ordered LiAlTe1.5Se0.5 in #5 was studied in r2SCAN+rVV10, where its energy above the ground-state hull equals 8 meV atom⁻¹, its cohesive energy of the solid equals 3.54 eV atom⁻¹, its ρ equals 3.95 g/cc and its formation energy per atom including spin-orbit coupling equals -0.917 eV atom⁻¹.

Within r2SCAN+U, Tl2Mn(H2P2O7)2·2H2O in #2 is found to have a paramagnetic Curie–Weiss temperature of -0.28 K.

Within r²SCAN, Na2Ru2O7 in #12 is found to have an enthalpy of formation of -1.26 eV atom⁻¹.

Ca3LaRh in #12 was studied in r²SCAN, where its elastic constant C44 equals 13.1 GPa, its elastic constant C55 equals 12.5 GPa, its elastic constant C66 equals 11.3 GPa, its elastic constant C15 equals 7.2 GPa, its elastic constant C25 equals -0.4 GPa and its elastic constant C35 equals 4.6 GPa.